{"compound": "tungsten substituting for indium together with added hydrogen near the amorphous Al2O3/amorphous In3GaZn2O8 interface", "system": "2.5 Å deep in a-In3GaZn2O8, measured from interface 1", "method": "HSE06", "remark": "one site in one model; this method missed its lab check", "isotropic 183W hyperfine splitting constant of the atom bearing the most spin density, in the +3 charge state [MHz]": -65.9}